{"compound": "perovskite BaTiO3 with 1 La for Ba and 1 Ga for Ti in 8 formula units", "system": "one quasi-random cell, stress-free, space group R3m, pseudocubic axes a ≤ b ≤ c", "method": "PBEsol on r²SCAN+rVV10 geometries", "remark": "not checked against measurements", "average Born effective charge of Ba along the a axis [e]": 2.81, "mean Born effective charge Z*bb of Ba [e]": 2.81, "average c-axis Born charge of barium [e]": 2.81, "average Born effective charge of La along the a axis [e]": 4.29, "mean Born effective charge Z*bb of La [e]": 4.29, "average c-axis Born charge of lanthanum [e]": 4.29}
{"compound": "perovskite BaTiO3 with 1 Ga for Ti and 1 Ta for Ti in 8 formula units", "system": "lowest arrangement found, stress-free, space group Cm, pseudocubic axes a ≤ b ≤ c", "method": "PBEsol on r²SCAN+rVV10 geometries", "remark": "not checked against measurements", "average Born effective charge of Ba along the a axis [e]": 2.79, "mean Born effective charge Z*bb of Ba [e]": 2.79, "average c-axis Born charge of barium [e]": 2.83, "average Born effective charge of Ti along the a axis [e]": 6.25, "mean Born effective charge Z*bb of Ti [e]": 6.25, "average c-axis Born charge of titanium [e]": 6.00}